{"compound": "a-InGaZnO4 model prepared by cooling at 270 K/ps", "system": "O atom (neighbours Ga at 2.04 Å (which has 5 O), Zn at 2.10 Å (5 O), In at 2.25 Å (5 O), In at 2.29 Å (5 O); 3.76 Å from the defect) at an O vacancy holding one H (charge -1; as H on metal; the missing O was bonded to 2 In and 2 Zn; nearest metals Zn at 1.9 Å, In at 2.0 Å, In at 2.5 Å, Zn at 2.8 Å and In at 3.5 Å)", "method": "LAK on r²SCAN geometries", "remark": "such values missed their lab check; a learned potential made the glass; metals trap two of the electrons, and in HSE06 such forms are almost never as stable as charge +1; includes a lasting rearrangement of the glass", "¹⁷O quadrupolar coupling constant C_Q [MHz]": -2.29, "asymmetry parameter of the nuclear quadrupole interaction": 0.26}